KTlS (space group P3m1, #156) by N12 -> Debye temperature from elastic wave velocities 125.3 K
GaAl<sub>2</sub>P<sub>3</sub> (space group P3m1, #156), -3.6% biaxial strain in the (0001) plane, other dimensions held by LDA -> theoretical E<sub>gap</sub> 1.09 eV
Ag5Sn (space group R32) by vdW-DF-cx -> DOS near E<sub>F</sub> (about ±0.2 eV) 0.271 states/eV per atom
AgBSiO<sub>4</sub> (space group I-4, #82) by r2SCAN -> ΔH<sub>f</sub> -2.22 eV per atom
Nb<sub>5</sub>Si (space group Cmmm, #65) by LDA -> DOS near E<sub>F</sub> (about ±0.4 eV) 0.883 states/eV per atom
Ga<sub>2</sub>Al<sub>5</sub>As<sub>4</sub>Sb<sub>3</sub> (space group R3m, #160) by MACE-MPA-0 (machine-learned potential) -> volume 26.0 Å^3/atom
Zr5Co (space group P4/mmm) by PBEsol -> volume 19.9 Å^3/atom
NiSbO2 (space group C2221), +3% uniaxial strain along [100], other dimensions held by MACE-MPA-0 (machine-learned potential) (remark: doubtful: it relaxed to a cell whose proportions differ from the given one's by over 8%) -> strain energy 2.124 meV atom⁻¹, σ (uniaxial, tension positive) 1.324 GPa